| Formula | Space group | System | Functional | Remark | A<sub>iso</sub>(²⁹Si) [MHz] | Axial component b of the ²⁹Si hyperfine tensor (A∥ = a + 2b) [MHz] |
|---|---|---|---|---|---|---|
| 4H-SiC | P63mc | Mg on Si's site next to Si on C's site, 4H polytype, charge +3, spin 1/2, on the quasi-cubic site of C and the quasi-cubic site of Si, about Cs symmetry, nucleus: Si with 3 C at 1.86 to 1.89 Å, 3.25 Å from the atom with the most spin | DFT-HSE06 | the isotropic part lacks core polarization | 39.2 | 7.75 |
| diamond cubic Si | Fd-3m | Zn on Si's site next to interstitial Na, charge 0, spin 1/2, about Cs symmetry, nucleus: Si with 4 Si at 2.35 to 2.36 Å, 6.05 Å from the atom with the most spin | DD-PBE0 on HSE06 geometries | probably depends on the cell's size; the isotropic part lacks core polarization | -5.13 | -3.53 |